First-principles data

1. surface step SiI₂OCH(CH₂N(CH₃)₂)(CH₃)* → SiIOCH(CH₂N(CH₃)₂)(CH₃)* + I* on the Ni/Si-terminated NiSi(010) surface (axes b < a < c): harmonic transition-state theory on r2SCAN+rVV10//rev-vdW-DF2 (remark: the same calculation in rev-vdW-DF2 missed its lab check on barriers; the surface itself rearranges; a lower minimum than the products' lies just after the saddle) log10 of the backward rate constant in s⁻¹ (300 °C, per site at unit coverages) 5.1
2. breakdown of Ru(CH₂CHCHCH₂)(CO)₂ already adsorbed on ruthenium (0001) into Ru(CO)₂* and CH₂CHCHCH₂*: harmonic transition-state theory on r2SCAN+rVV10//rev-vdW-DF2 (remark: the same calculation in rev-vdW-DF2 missed its lab check on barriers; a ligand is bound by another atom than usual; the saddle has no imaginary mode on a rigid slab) log10 of the backward rate constant in s⁻¹ (300 °C, per site at unit coverages) 6.9
3. the reaction Rh(acac)(cod)* + O* → Rh(CH3C(O)CHC(CH2)O)(cod)* + OH* on Rh(100), acac: acetylacetonate, cod: 1,5-cyclooctadiene: harmonic transition-state theory on optB88-vdW//rev-vdW-DF2 (remark: the same calculation in rev-vdW-DF2 missed its lab check on barriers; a bond is so stretched that an adsorbate may be little more than its pieces) log10 of the backward rate constant in s⁻¹ (300 °C, per site at unit coverages) 1.3
4. dissociation of adsorbed O₃ into adsorbed O₂ and O on Ir(111) at an EtCp precoverage of 1.2 nm⁻², slab cell with a surface area of 1.61 nm²: harmonic transition-state theory on RPBE//rev-vdW-DF2 (remark: no saddle, as the path falls straight to the products) log10 of the backward rate constant in s⁻¹ (300 °C, per site at unit coverages) -4.3, log10 of the reaction probability per collision from the gas (300 °C, if the layer doesn't block it) 0.0